Computed values

[rev-vdW-DF2//r2SCAN+rVV10] H-terminated Si(110) (one H per surface Si atom), etch step (*Si)Si(OH)3 + H2O(g) + NH3(g) → *SiH + NH3(g) + Si(OH)4(g) (H2O breaking the last Si-Si back bond, with NH3 as the proton's relay; once the site has reacted with 2 H2O), A_cell = 1.25 nm² (remark: not checked against measurements): co-adsorption energy of both molecules before reaction (negative if bound) = -1.05 eV
[r2SCAN+rVV10] initially bare Mo(211), after adsorbing 4.1 N per nm², 0.97 nm² cell (remark: a rebuilt layer, which a real surface needn't reach; from a provisional projection; r2SCAN+rVV10's magnetism here may be an artefact): mean N-Mo ICOHP (added N bonded to 4 Mo) = -4.29 eV, mean N-Mo bond order ICOBI (added N bonded to 4 Mo) = 0.63
[PBEsol on HSE06 geometries] monoclinic zirconia [#14], pair made of zirconium-site hafnium and oxygen-site carbon, charge +1, spin 1/2, on the O site with 3 Zr at a mean 2.09 Å, about C1 symmetry, nucleus: Zr with 7 O at 2.07 to 2.25 Å, 3.06 Å from the atom with the most spin (remark: the isotropic part lacks core polarization): axial ⁹¹Zr hyperfine coupling b (A∥ = a + 2b) = -1.24 MHz
[HSE06 ΔSCF on r2SCAN geometries] a-InZnO (In:Zn = 1:5), Zn atom (neighbours O at 1.93, 1.98, 2.02 and 2.40 Å; nearest metal Zn at 2.98 Å; 2.41 Å from the defect) at interstitial H (charge +1; as a hydroxyl; nearest metals Zn at 2.3 Å, Zn at 2.4 Å, Zn at 2.5 Å, Zn at 2.6 Å and Zn at 3.1 Å) (remark: not checked against measurements; a learned potential made the glass; without the cell's charged background, about 0.2 eV higher per unit of positive charge): core-level Zn 2p binding-energy shift (relative to its element's mean in the defect-free film) = 0.83 eV
[RPBE//rev-vdW-DF2] surface reaction Ni(C₂H₅)Cl_ads + H_ads → NiCl_ads + C₂H₆_ads on Al-terminated NiAl(100): activation barrier from the separately adsorbed reactants = 0.88 eV
[HSE] monoclinic HfO2 [P21/c], Sr on Hf's site next to interstitial Li, net spin 1 μB at charge +2 and 0 μB at charge +1 (remark: the host also self-traps holes; such energies were too low in their lab check): vertical photoionization energy (hole release from charge +2) = 1.68 eV
[r2SCAN+rVV10] a free-standing (101) film of 8 cation layers cut from non-polar orthorhombic (Pbcn) Hf0.5Zr0.5O2, indexed on a 4.9 × 5.7 × 5.2 Å cell, Hf and Zr in alternate planes, with 2 H2O taken up on each face per 41 Å² cell (remark: not checked against measurements; it may have no barrier to the lower form; sensitive to the arrangement of H; only metastable): effective coordination number in cation layer 1 (counted from the face with the higher vacuum level) = 5.3, effective coordination number in cation layer 2 (counted from the face with the higher vacuum level) = 6.0, effective coordination number in cation layer 3 (counted from the face with the higher vacuum level) = 5.8, effective coordination number in cation layer 4 (counted from the face with the higher vacuum level) = 5.8, effective coordination number in cation layer 5 (counted from the face with the higher vacuum level) = 5.8, effective coordination number in cation layer 6 (counted from the face with the higher vacuum level) = 5.8
[BEEF-vdW on rev-vdW-DF2 geometries] bare CoSi2(111), ending in a Si-Co-Si trilayer, ordered monolayer of the amine C6H7N (R-NH2 → RNH2*, R = phenyl), packing density 3.28 molecules/nm², 2 per supercell (remark: this kind of calculation missed its lab check; such changes were mostly too negative; not every molecule is bonded to the surface): change in work function on coating = -1.60 eV
[ωB97M-V//ωB97X-D3(BJ)] protolytic elimination of HF from RuOF₃I + HI to form RuOF₂I₂ in the gas phase (remark: this method missed its lab check on activation energies): activation enthalpy at 298 K (from separated reactants, singlet path) = 40.6 kJ/mol
[RPBE on r2SCAN+rVV10 geometries] a shorted capacitor of polar (Pca21) Hf0.5Zr0.5O2 (001) between Ti-ended TiN(111) electrodes, 8 cation planes thick, ordered alloy, rock-salt TiN strained to fit the film, abrupt single-domain model, polarization counted from cubic fluorite, with La in place of all the outermost cations and 1/2 O removed for each outermost cation at its top interface, polarized away from the top interface (remark: not checked against measurements; the film became distorted at an interface; the reference film became distorted at an interface): shift of the top interface's electron barrier from the stoichiometric interface's = 0.83 eV
[TASK on r2SCAN+rVV10 geometries] hexagonal wurtzite AlN(0001) slab between the Ti-terminated (111) surfaces of two TiN electrodes shorted together, 8 cation planes thick, rock-salt TiN strained to fit the film, abrupt single-domain model, with 1 N added for each outermost cation at its top interface, polarized away from the top interface (remark: the same calculation in HSE06 missed its lab check; an electrode reconstructed): electron barrier (interface that the polarization points away from) = 4.68 eV, electron barrier (interface that the polarization points toward) = 3.44 eV, hole barrier (interface that the polarization points away from) = 1.29 eV, hole barrier (interface that the polarization points toward) = 2.53 eV
[ωB97X-D3(BJ)] intermediate complex in the gas-phase protolytic reaction between SiHCl(NH₂)₂ and NH₃ forming SiH(NH₂)₃ and HCl, singlet state, with the old H-N and the new Si-N as its only reacting bonds: entropy at 298 K and 1 bar relative to the separated reactants = -156.1 J/(mol K), total Hirshfeld charge on the first reactant's atoms = -0.30 e
[r2SCAN+rVV10] Ge(100)-(2×1):I with one I on each dimer atom, etch step (*Ge)2(*GeI)GeI + HF(g) → (*Ge)2GeIF + *GeHI (HF breaking the Ge-Ge dimer bond), 1.28 nm² slab cell (remark: not checked against measurements): adsorption energy before reaction (negative if bound) = -0.24 eV, reaction energy (from the separated reactants to the product) = 0.75 eV, reaction energy (from the separated reactants to the product, at the best site found) = 0.56 eV
[transition-state theory with Eckart tunneling on PW6B95-D3(BJ)//ωB97X-D3(BJ)] gas-phase reaction Ir(EtCp)(CO)2 + NH₂ → Ir(cyclo[C(CHCH₃)CHCHCHCH])(CO)₂ + NH₃ (remark: not checked against measurements): log10 of the rate constant in cm³ molecule⁻¹ s⁻¹ (100 °C, high-pressure limit) = -14.8, log10 of the rate constant in cm³ molecule⁻¹ s⁻¹ (200 °C, high-pressure limit) = -14.5, log10 of the rate constant in cm³ molecule⁻¹ s⁻¹ (300 °C, high-pressure limit) = -14.3, log10 of the rate constant in cm³ molecule⁻¹ s⁻¹ (400 °C, high-pressure limit) = -14.1
[HSE] cubic Y2O3 [Ia-3], Ni on Y's site, on the Y site with 6 O neighbours at a mean 2.28 Å, net spin 0 μB at charge +1 and 1 μB at charge 0 (remark: a lower electronic state was found; the host also self-traps holes; such barriers missed their lab check, and real ones can be far lower): classical capture barrier from the configuration-coordinate curves (hole capture at charge 0) = 0.02 eV, Marcus capture barrier (hole capture at charge 0) = 0.02 eV
[r2SCAN on HSE06 geometries] α-quartz germanium dioxide [#152], pair made of oxygen-site nitrogen and germanium-site aluminum, spin-1/2 center with charge +1 and roughly C1 symmetry: net spin on all the Al atoms = 0.00 electrons, net spin on all the Ge atoms = 0.01 electrons, net spin on all the N atoms = 0.66 electrons, net spin on all the O atoms = 0.33 electrons
[G0W0@ωB97X-D3(BJ)//ωB97X-D3(BJ)] gaseous Ta(SiMe3)Cl4, name: tetrachloro(trimethylsilyl)tantalum (remark: not checked against measurements): binding energy of occupied level 13 (counted from the highest, with levels of like energy grouped) = 14.1 eV, binding energy of occupied level 14 (counted from the highest, with levels of like energy grouped) = 14.5 eV, binding energy of occupied level 15 (counted from the highest, with levels of like energy grouped) = 14.6 eV, binding energy of occupied level 16 (counted from the highest, with levels of like energy grouped) = 14.8 eV, binding energy of occupied level 17 (counted from the highest, with levels of like energy grouped) = 15.9 eV, binding energy of occupied level 18 (counted from the highest, with levels of like energy grouped) = 22.2 eV
[optB88-vdW//rev-vdW-DF2] AlH(CH₃) on RuAl(100) with Al termination and an F precoverage of 13.0 per nm², slab cell with a surface area of 1.07 nm² (remark: the same calculation in rev-vdW-DF2 missed its lab check on clean surfaces; a bond is so stretched that an adsorbate may be little more than its pieces; the layer rearranges into a higher form than its reference, and a lower one may exist): formation energy (against Al(s) and CH4(g)) = -2.84 eV
[LAK ΔSCF on r2SCAN geometries] amorphous In-Ga oxide (In:Ga = 1:2), In atom (with a share of the trapped electrons; neighbours O at 2.05, 2.16, 2.40 and 2.50 Å; nearest metal In at 2.78 Å; 4.28 Å from the defect) at interstitial H (charge -1; as a hydroxyl; nearest metals Ga at 2.4 Å, Ga at 2.6 Å, In at 2.6 Å, Ga at 2.7 Å and In at 3.0 Å) (remark: not checked against measurements; a learned potential made the glass; metals trap two of the electrons, and in HSE06 such forms are almost never as stable as charge +1; without the cell's charged background, about 0.2 eV higher per unit of positive charge): core-level In 3d binding-energy shift (relative to its element's mean in the defect-free film) = -0.68 eV
[HSE] O_i near the a-HfO₂/a-In₂O₃ interface, 1.1 Å into the amorphous In2O3 from interface 2, bonded to 2 In + 1 O at charge +2, bonded to 1 Hf + 3 In at charge -2 (remark: one site in one model; one charge is only metastable; the glass itself may hold the carrier; includes a wider rearrangement of the stack; the defect moves or rebonds away from this site; not converged with the cell's size; its depth differs with its charge; this method missed its lab check; includes rebonding): mass-weighted displacement ΔQ between the charge states (+2/+1) = 33.5 amu^½ Å
[RPBE//r2SCAN+rVV10] hydroxylated h-La₂O₃(0001) with 10.0 OH/nm², reaction O-H* + MoO2Cl2 → O-MoO2Cl* + HCl (first ligand exchange), in-plane supercell area 1.20 nm² (remark: r2SCAN+rVV10 missed its lab check on barriers; a higher saddle may lie on the way; a lower path may exist; the saddle covers only a later part of the step; the saddle covers only part of the step; the saddle may be that of another motion): reverse barrier (largest rise from a minimum to a saddle) = 0.02 eV
[r2SCAN on r2SCAN+rVV10 geometries] β-Si₃N₄(0001) surface with 6.0 NH₂ and 6.0 NH groups per nm², C atom (in a molecule with no bond to the surface; bonded to O and Co; one of 6 alike) of intact adsorbed dicobalt hexacarbonyl tert-butylacetylene, 0.67 nm⁻² coverage (remark: less sure, as electrons probably drifted into a level that the hole pulls down): Bader charge of C (with the core hole, counting its charge) = 0.46 e, adsorbate's gain of Bader electrons with the core hole (which overstates the charge transfer) = 0.07
[optB88-vdW//rev-vdW-DF2] Ir(CH₂CH)(C₂H₄) adsorbate on Ir(100) (remark: the same calculation in rev-vdW-DF2 missed its lab check): formation energy (against Ir(s), CH4(g) and H2(g)) = 2.38 eV
[RPBE] P at the coincidence interface of Cu(111) with Al-terminated wurtzite AlN(0001), one solute atom per 0.72 nm², matched at 13:9 surface cells, rotated by 13.9°, AlN strained by -2.2% and -2.2% (remark: the same calculation in r2SCAN missed its lab check; an idealized interface, with no sites tried inside the AlN; the conductor would break within itself first): Rice-Wang change in the work of separation per solute atom (negative if embrittling) (solute on the Cu fracture surface) = -0.05 eV